We ran DFT (r2SCAN) on strontium gold silicide (Sr2Au3Si) (Pmm2) and found that its shear modulus is 25 GPa and its Young's modulus is 67 GPa.
When yttrium tantalum nitride (Y3TaN4) (Cmmm) is calculated with DFT-PBEsol, the shear modulus is 153 GPa and the Young's modulus is 370 GPa.
When the Sr-Ir compound SrIr2 (Fd-3m) is calculated with DFT (r2SCAN), the shear modulus is 60 GPa and the Young's modulus is 161 GPa.
When Sb4Se2S (R-3m) is calculated with r2SCAN+D4, the shear modulus is 19 GPa and the Young's modulus is 48 GPa.